Mn₃Pd₄ (C2/m, No. 12)
functional: HSE
remark: not the ground state
formation enthalpy: -0.52 eV atom⁻¹